Calculated properties

- Ca3 Ge1 N3 in R-3: an optimally tuned hybrid (PBE-based, with a spin-orbit correction) calculated excess of the least direct gap over the band gap, by the optimally tuned hybrid 0.39 eV
- Zn2VN3 in Cmc21: an optimally tuned hybrid (PBE-based, with a spin-orbit correction) calculated excess of the least direct gap over the band gap, by the optimally tuned hybrid 0.19 eV
- Mg4 Se1 Te3 in Pmn2_1: an optimally tuned hybrid (PBE-based, with a spin-orbit correction) calculated excess of the least direct gap over the band gap, by the optimally tuned hybrid 0.00 eV
- wittichenite BiCu3S3: an optimally tuned hybrid (PBE-based, with a spin-orbit correction) calculated excess of the least direct gap over the band gap, by the optimally tuned hybrid 0.12 eV
- Tb2SeS2 in Pnma: an optimally tuned hybrid (PBE-based) (remark: 4f levels left out) calculated excess of the least direct gap over the band gap, by the optimally tuned hybrid 0.00 eV, tuned share of exact exchange at short range 32.2 %, spread of the Wannier function that it's tuned on 2.72 Å²
- LiTaO2 in P63/mmc: an optimally tuned hybrid (PBE-based, with a spin-orbit correction) calculated excess of the least direct gap over the band gap, by the optimally tuned hybrid 0.00 eV
- Hg1 Te4 Zn3 in I-42m: an optimally tuned hybrid (PBE-based, with a spin-orbit correction) calculated excess of the least direct gap over the band gap, by the optimally tuned hybrid 0.00 eV
- orthorhombic Y2TiO5 in Pnma: an optimally tuned hybrid (PBE-based, with a spin-orbit correction) calculated excess of the least direct gap over the band gap, by the optimally tuned hybrid 0.13 eV